{"compound": "Mn6PtAl", "space_group": "Pm-3", "method": "MACE-MPA-0 (machine-learned potential)", "remark": "without LO-TO splitting", "highest-frequency Γ mode without LO–TO splitting [1/cm]": 298}
{"compound": "COTe", "space_group": "R3m", "system": "uniaxial strain ε = -1% along [11-20]", "method": "HSE06+D3", "cell volume per atom [Å³/atom]": 30.0}
{"compound": "Ga2AgCuW4", "space_group": "Pm", "system": "-1.5% isotropic strain within the (001) plane", "method": "DFT-HSE06", "cell volume per atom [Å³/atom]": 15.3}
{"compound": "ScSb", "space_group": "P63/mmc", "system": "started as wurtzite", "method": "DFT-r2SCAN", "N(E) within ~0.2 eV of E_F [states/eV per atom]": 0.091, "Hill shear modulus [GPa]": 12.90, "Young's modulus E in the Hill approximation [GPa]": 35.84, "energy difference ΔE vs. the rock salt (B1) structure [meV atom⁻¹]": 211.3, "ν_H": 0.389}
{"compound": "CoAsS", "space_group": "Pmn2_1", "system": "starting structure Pmn2_1", "method": "DFT-PBEsol", "N(E) within ~0.2 eV of E_F [states/eV per atom]": 0.087, "ΔE relative to Pca21 [meV atom⁻¹]": 9.83}
{"compound": "Al2Ba2O5", "space_group": "P4/mmm", "method": "TASK", "m_e* [m_e]": 0.67}
{"compound": "Au6NiPd", "space_group": "I4/mmm", "system": "-2% isotropic strain within the (001) plane", "method": "DFT-r2SCAN", "out-of-plane strain ε_⊥ for the (001) orientation [%]": 3.710}
{"compound": "ecandrewsite (TiZnO3)", "system": "+2% isotropic strain within the (0001) plane", "method": "MACE-MPA-0 (machine-learned potential)", "energy difference ΔE with respect to the unstrained lattice [meV atom⁻¹]": 9.797, "half-trace of the in-plane stress tensor (compression negative) [GPa]": 7.205}
{"compound": "HgCu3Te4", "space_group": "P-43m", "method": "MVS", "N(E) within ~0.2 eV of E_F [states/eV per atom]": 0.591}
{"compound": "Ti3W3Al2C4", "space_group": "P3m1", "system": "+0.8% uniaxial strain along [0001]", "method": "DFT (LDA)", "cell volume per atom [Å³/atom]": 11.9}
{"compound": "RuNbLiSi", "space_group": "F-43m", "method": "GAM", "cell volume per atom [Å³/atom]": 13.2}
{"compound": "Co4V3TaGe4", "space_group": "Cm", "method": "DFT-r2SCAN", "cell volume per atom [Å³/atom]": 12.9}